Calculated properties

the reaction AlCl₂(NH₃)(g) + e⁻ → AlCl(NH₃)(g) + Cl⁻(g) was studied in B2GP-PLYP-D3(BJ)//ωB97X-D3(BJ) (remark: not checked against measurements), where its thermochemical threshold energy at 0 K equals 0.20 eV.
electron-impact ion-pair formation from gas-phase BH₂(AsH₃) producing BH₂⁻ and AsH₃⁺ was studied in CCSD(T)//ωB97X-D3(BJ) (remark: not checked against measurements; a ground state's spin is unsure; the neutral has a lower form), where its thermochemical threshold energy at 0 K equals 10.47 eV.
the process GeFBr₂(g) + e⁻ → GeFBr(g) + Br⁺(g) + 2e⁻ was studied in B2GP-PLYP-D3(BJ)//ωB97X-D3(BJ) (remark: not checked against measurements), where its thermochemical threshold energy at 0 K equals 13.00 eV.
the gas-phase dissociative ionization e⁻ + nPrCOOH → CH3CH2CH2CO + OH⁺ + 2 e⁻ (parent molecule: butyric acid) was studied in PBE0-D3(BJ)//ωB97X-D3(BJ), where its thermochemical threshold energy at 0 K equals 17.55 eV.
the gas-phase dissociative electron attachment e⁻ + HfCl2Br → HfCl2 + Br⁻ was studied in r2SCAN-D4//ωB97X-D3(BJ) (remark: not checked against measurements), where its thermochemical threshold energy at 0 K equals 1.42 eV.
the gas-phase dissociative ionization e⁻ + Si(O)HMe → SiHMe + O⁺ + 2 e⁻ was studied in B2GP-PLYP-D3(BJ)//ωB97X-D3(BJ) (remark: not checked against measurements), where its thermochemical threshold energy at 0 K equals 20.15 eV.
Within r2SCAN-D4//ωB97X-D3(BJ), F⁻ formation from gaseous CF₃SO₃H by electron-induced ion-pair dissociation, leaving CF₂SO₂OH⁺ (parent molecule: trifluoromethanesulfonic acid) (remark: not checked against measurements) is found to have a thermochemical threshold energy at 0 K of 10.81 eV.
Within ωB97M-V//ωB97X-D3(BJ), the gas-phase dissociative electron attachment e⁻ + SiMe2Cl2 → SiMeCl2⁻ + CH3 (remark: not checked against measurements) is found to have a thermochemical threshold energy at 0 K of 1.77 eV.
Within B2GP-PLYP-D3(BJ)//ωB97X-D3(BJ), the gas-phase dissociative ionization e⁻ + PtBr2(CO) → PtBr(CO)⁺ + Br + 2 e⁻ (remark: not checked against measurements) is found to have a thermochemical threshold energy at 0 K of 11.78 eV.
Within B2GP-PLYP-D3(BJ)//ωB97X-D3(BJ), the gas-phase dissociative ionization e⁻ + SO(OH) → S(OH) + O⁺ + 2 e⁻ (remark: not checked against measurements) is found to have a thermochemical threshold energy at 0 K of 18.52 eV.
the gas-phase dissociative ionization e⁻ + NsBu2 → CH3CH2CH(CH3)NC(CH3)CH2CH3 + H⁺ + 2 e⁻ (parent molecule: di-sec-butylaminyl radical) was studied in CCSD(T)//ωB97X-D3(BJ) (remark: not checked against measurements), where its thermochemical threshold energy at 0 K equals 14.79 eV.
Cl⁻ formation from gaseous WCl₂Br₃ by electron-induced ion-pair dissociation, leaving WClBr₃⁺ was studied in ωB97M-V//ωB97X-D3(BJ) (remark: not checked against measurements), where its thermochemical threshold energy at 0 K equals 7.03 eV.
the gas-phase ion-pair formation e⁻ + AlBrI2 → AlI2⁺ + Br⁻ + e⁻ was studied in CCSD(T)//ωB97X-D3(BJ) (remark: not checked against measurements), where its thermochemical threshold energy at 0 K equals 8.01 eV.
Within PBE0-D3(BJ)//ωB97X-D3(BJ), dissociative electron attachment to gas-phase SnCl₂(OH₂) producing SnCl₂⁻ and H₂O (remark: not checked against measurements) is found to have a thermochemical threshold energy at 0 K of -0.97 eV.
Within r2SCAN-D4//ωB97X-D3(BJ), dissociative ionization of gas-phase BHFCl by electron impact to give BHF⁺ + Cl + 2e⁻ (remark: not checked against measurements) is found to have a thermochemical threshold energy at 0 K of 13.38 eV.
the gas-phase dissociative ionization e⁻ + Hf(NMe2)(OH)2 → Hf(NMe2)(OH) + OH⁺ + 2 e⁻ was studied in r2SCAN-D4//ωB97X-D3(BJ) (remark: not checked against measurements), where its thermochemical threshold energy at 0 K equals 18.85 eV.
Within r2SCAN-D4//ωB97X-D3(BJ), the gas-phase dissociative electron attachment e⁻ + Zr(MeCp)Me → Zr(MeCp)⁻ + CH3 (remark: not checked against measurements) is found to have a thermochemical threshold energy at 0 K of 2.21 eV.
Within B2GP-PLYP-D3(BJ)//ωB97X-D3(BJ), Cl⁻ formation from gaseous SO₂Cl₂ by electron-induced ion-pair dissociation, leaving SO₂Cl⁺ (remark: not checked against measurements) is found to have a thermochemical threshold energy at 0 K of 8.84 eV.
Within PBE0-D3(BJ)//ωB97X-D3(BJ), the gas-phase ion-pair formation e⁻ + GaCpMe2 → GaMe2⁺ + Cp⁻ + e⁻ (remark: not checked against measurements) is found to have a thermochemical threshold energy at 0 K of 7.07 eV.
the gas-phase dissociative ionization e⁻ + Mo(MeCp)(CO)(NO) → Mo(MeCp)(NO) + CO⁺ + 2 e⁻ was studied in r2SCAN-D4//ωB97X-D3(BJ) (remark: not checked against measurements; the double hybrid and the other functionals disagree; a ground state's spin is unsure), where its thermochemical threshold energy at 0 K equals 16.20 eV.
Within B2GP-PLYP-D3(BJ)//ωB97X-D3(BJ), the gas-phase dissociative electron attachment e⁻ + C2HF → C2H + F⁻ (parent molecule: fluoroacetylene) (remark: not checked against measurements) is found to have a thermochemical threshold energy at 0 K of 2.27 eV.
Within CCSD(T)//ωB97X-D3(BJ), the reaction SnH₂Br₂(g) + e⁻ → SnHBr₂(g) + H⁻(g) (remark: not checked against measurements) is found to have a thermochemical threshold energy at 0 K of 2.29 eV.
the gas-phase dissociative electron attachment e⁻ + GaMe2(iBu) → GaMe2⁻ + iBu was studied in r2SCAN-D4//ωB97X-D3(BJ) (remark: not checked against measurements), where its thermochemical threshold energy at 0 K equals 1.95 eV.
the gas-phase dissociative ionization e⁻ + ZrOF → ZrO⁺ + F + 2 e⁻ was studied in PBE0-D3(BJ)//ωB97X-D3(BJ) (remark: not checked against measurements), where its thermochemical threshold energy at 0 K equals 12.98 eV.
Within ωB97M-V//ωB97X-D3(BJ), the gas-phase dissociative electron attachment e⁻ + InMe(OSiH3) → InMe + SiH3O⁻ (remark: not checked against measurements) is found to have a thermochemical threshold energy at 0 K of -0.45 eV.
Within PBE0-D3(BJ)//ωB97X-D3(BJ), the Zn(OH)⁻ + H dissociation channel of electron attachment to an isolated ZnH(OH) molecule (remark: not checked against measurements) is found to have a thermochemical threshold energy at 0 K of 1.85 eV.
Within PBE0-D3(BJ)//ωB97X-D3(BJ), the gas-phase dissociative electron attachment e⁻ + IrCp(NH3) → Ir(NH3) + Cp⁻ (remark: not checked against measurements) is found to have a thermochemical threshold energy at 0 K of 1.84 eV.
the gas-phase dissociative electron attachment e⁻ + Hf(vinyl)(OMe)3 → Hf(OMe)3 + C2H3⁻ was studied in ωB97M-V//ωB97X-D3(BJ) (remark: not checked against measurements), where its thermochemical threshold energy at 0 K equals 3.08 eV.
Within B2GP-PLYP-D3(BJ)//ωB97X-D3(BJ), the gas-phase electron-impact dissociative ionization e + NbCl₄(NCO) → NbCl₄⁺ + NCO + 2e (remark: not checked against measurements) is found to have a thermochemical threshold energy at 0 K of 11.06 eV.
Within r2SCAN-D4//ωB97X-D3(BJ), the gas-phase ion-pair formation e⁻ + Mg(OH)(OtBu) → Mg(OH)⁻ + OtBu⁺ (rearranged) + e⁻ (remark: not checked against measurements) is found to have a thermochemical threshold energy at 0 K of 8.79 eV.
the gas-phase ion-pair formation e⁻ + TaCl4(OAc) → TaCl4⁺ + OAc⁻ + e⁻ was studied in r2SCAN-D4//ωB97X-D3(BJ) (remark: not checked against measurements), where its thermochemical threshold energy at 0 K equals 8.28 eV.
Within PBE0-D3(BJ)//ωB97X-D3(BJ), the gas-phase dissociative electron attachment e⁻ + Si2Br6 → SiBr3SiBr2 + Br⁻ (parent molecule: hexabromodisilane) (remark: not checked against measurements) is found to have a thermochemical threshold energy at 0 K of 0.44 eV.